First-principles data

ferberite (FeWO4) (P2/c) (double counting: following, bands: pbesol, kelvin: 600, wavelength: 633) was studied in PBEsol+DMFT at 600 K with no U on the anions, paramagnetic, at long wavelengths, where its long-wave refractive index by DMFT equals 2.46. Experiment gives FeWO4 (ferberite, P2/c) a refractive index of 2.305 (single listed value for biaxial crystal).
Cr2O3 (Pbca) (double counting: following, bands: r2scan, kelvin: 600, wavelength: 633) was studied in r²SCAN+DMFT at 600 K with no U on the anions, paramagnetic, at long wavelengths, where its long-wave refractive index by DMFT equals 2.53. Experimentally, Cr2O3 (hexagonal, R-3c) has a refractive index of 2.551 (at 589 nm).
Within r²SCAN+DMFT at 600 K with no U on the anions, paramagnetic, at long wavelengths, MnCrVO6 (P4_2nm) (double counting: following, bands: r2scan, kelvin: 600, wavelength: 633) is found to have a long-wave refractive index by DMFT of 3.01.
Within r²SCAN+DMFT at 600 K with no U on the anions, paramagnetic, at long wavelengths, Nb3V2O6 (R3) (double counting: following, bands: r2scan, kelvin: 600, wavelength: 633) is found to have a long-wave refractive index by DMFT of 3.17.
Within r²SCAN+DMFT at 600 K with no U on the anions, paramagnetic, at long wavelengths, Nb2V4O9 (Pbcn) is found to have a long-wave refractive index by DMFT of 2.37.
Within r²SCAN+DMFT at 600 K with no U on the anions, paramagnetic, at long wavelengths, CuCrS2 (P6_3mc) (double counting: following, bands: r2scan, kelvin: 600, wavelength: 633) is found to have a long-wave refractive index by DMFT of 3.77.
Within r²SCAN+DMFT at 600 K with no U on the anions, paramagnetic, at long wavelengths, CaTi4O8 (P-1) is found to have a long-wave refractive index by DMFT of 2.15.
Ca2NbMoO6 (P21/c) (double counting: following, bands: r2scan, kelvin: 600, wavelength: 633) was studied in r²SCAN+DMFT at 600 K with no U on the anions, paramagnetic, at long wavelengths, where its long-wave refractive index by DMFT equals 2.46.